DFT results

crystal & symmetry & case & method & remark & surface energy [J/m²] \\
\hline
RhRuTaGe & No. 119 & (100) surface, 6.0 Å film & BEEF-vdW & doubtful: it includes the strain energy of another functional's geometry & 2.3 \\